First-principles data

PBE gives wurtzite Si₀.₅Ge₀.₅ (uniaxially strained by -2% along [11̄00]) an energy relative to the unstrained cell of 4.079 meV/atom and a uniaxial stress, positive in tension of -2.987 GPa.